DFT-HSE06 gives AgHg<sub>2</sub>ScSe<sub>4</sub> in I-42m, No. 121 a mean electron effective mass of 0.21 m_e.
DFT-HSE06 gives K2Na2GeO4 in C2/m (on the lattice of K2Na2SnO4) a calculated band gap of 2.1 eV.
r2SCAN+D3(BJ)-ATM predicts that K<sub>2</sub>NaBi in P6<sub>3</sub>/mmc, No. 194 (under biaxial strain of -2% in the (0001) plane) has an energy relative to the unstrained cell of 3.888 meV/atom and a mean in-plane stress, positive in tension of -0.843 GPa.
DFT-r2SCAN predicts that B19 MoIr in Pmma, No. 51 has a density of states within about 0.2 eV of the Fermi level of 0.652 states/eV per atom and a mean Fermi velocity of 5.676 10⁵ m/s.
DFT-PBEsol gives ZrTaSi in Imma a lowest optical phonon at the zone centre (negative if imaginary) of 76.91 cm⁻¹.
revPBE0 predicts that MoS<sub>2</sub> in P-6m2, No. 187 has a calculated band gap of 2.5 eV.
DFT (LDA) gives KCuTe in Cmcm, No. 63 a hole mass (harmonic mean over directions) of 0.633 m_e.
DFT (LDA) predicts that Cd2SeTe in P4/nmm has a density of states within about 0.2 eV of the Fermi level of 0.387 states/eV per atom.
DFT-r2SCAN predicts that TiAgZn in P-6m2, No. 187 (with the lattice vectors of HfAgZn) (remark: without LO-TO splitting) has a highest zone-center phonon frequency of 182 cm-1.
DFT-PBEsol predicts that Be4S3O in Cm has a mean electronic relative permittivity of 5.218 and a long-wavelength refractive index (mean over directions) of 2.284.
DFT-r2SCAN gives KAuC<sub>2</sub> in P4<sub>2</sub>/mmc, No. 131 a mean electronic relative permittivity of 3.962, a long-wavelength refractive index (mean over directions) of 1.990 and a birefringence (extraordinary less ordinary index) of -0.367.
DFT (LDA) gives ZrPt<sub>3</sub>S<sub>8</sub> in P-3m1, No. 164 (with the lattice vectors of Hf<sub>3</sub>ZrS<sub>8</sub>) a calculated band gap of 0.7 eV.
mTASK predicts that ordered Mg<sub>0.5</sub>Zn<sub>0.5</sub>O in P6<sub>3</sub>mc, No. 186 (at a pressure of 6 GPa) has a calculated band gap of 3.5 eV. Experimentally, Mg0.5Zn0.5O (alloy) has a band gap of 4.5 eV (film, metastable solid solution).
DFT-PBEsol gives NaC<sub>2</sub>Se<sub>2</sub> in C2/m, No. 12 (remark: without LO-TO splitting) a highest zone-center phonon frequency of 1417 cm-1.
GAM gives CdTa2O6 in Imm2 (remark: without LO-TO splitting) a highest zone-center phonon frequency of 883 cm-1.
DFT-PBEsol gives InGaAl2P4 in R3m a volume of 22 Å³/atom.